Within HSE06 on r²SCAN geometries, an In atom (neighbours O at 2.13, 2.14, 2.15, 2.27 and 2.28 Å; H at 1.90 Å; nearest metal Ga at 3.12 Å; 1.9 Å from the defect) at interstitial H (charge -1; as H on metal; nearest metals In at 1.9 Å, Zn at 1.9 Å, Zn at 2.5 Å, In at 3.2 Å and In at 3.3 Å) in a-InGaZnO$_4$ (cooling rate 3 K/ps) (remark: such values missed their lab check, which had only other elements; a learned potential made the glass; usually not the lowest form at this charge; includes a lasting rearrangement of the glass) is found to have a QCC C_Q for In-115 of 107 MHz and a quadrupolar asymmetry parameter η$_Q$ of 0.79.